Computed values

AlIrNiGa in F-43m by DFT (r2SCAN) -> softest optical mode frequency at q = 0 (negative if unstable) 139.2 1/cm
C38H40Cl6N6O2S2 in P-1, #2, at p = 2 GPa by r2SCAN+D3(BJ) (remark: doubtful: the cell isn't fully relaxed) -> softest optical mode frequency at q = 0 (negative if unstable) 35.29 1/cm